crystal; system; theory; remark; O 1s binding energy shift in the initial-state approximation, relative to the O mean in the pristine film [eV]; O 1s binding energy shift in the initial-state approximation, relative to the same atom without the defect [eV]
amorphous InGaZnO₄ generated with a cooling rate of 3 K/ps; "O atom (bonded to 2 In and 2 Zn; 3.80 Å from the defect) at an O vacancy (charge 0; the missing O was bonded to 3 In; nearest metals In at 1.7 Å, In at 2.1 Å, In at 2.4 Å, Ga at 2.9 Å and Ga at 3.5 Å)"; DFT-r2SCAN; "not checked against measurements; a learned potential made the glass; with the core hole its sign may differ"; 0.64; 0.27